rev-vdW-DF2 gives the band of the symmetric Si-Cl stretch of Cl bonded to Si (mixed with the skeletal bend at Si bonded to C, two Cl and O; one mode per cell) at the reacting site after the step O-H* + Si(nPr)Cl3 → O-Si(nPr)Cl2* + HCl on a-SiO2 with 4.1 surface OH sites per nm² (cell area 1.5 nm²) (remark: one small patch, and a learned potential made the glass; the product may have lower forms) an average bond length for the stretching mode of 2.070 Å.

rev-vdW-DF2 predicts that the band of the C-C stretch of CH3 bonded to C (one mode per cell) at the reacting site after the step Hf(NEtMe)4 → Hf(NEtMe)3* + NEtMe* on clean Si(100)-p(2×2) with buckled dimers (cell area 1.2 nm²) (remark: the product may have lower forms) has an average bond length for the stretching mode of 1.525 Å.

rev-vdW-DF2 predicts that the band of the Si-N stretch of NH bonded to Hf and Si (mixed with the motion of the slab's own bonds; one mode per cell) at the reacting site after the step N-H* + Hf(MeCp)2Me(OMe) → N-Hf(MeCp)2(OMe)* + CH4 on β-Si3N4(0001) with 6.0 NH2 and 6.0 NH per nm² (1.5 nm² cell) (remark: the product may have lower forms) has an average bond length for the stretching mode of 1.735 Å.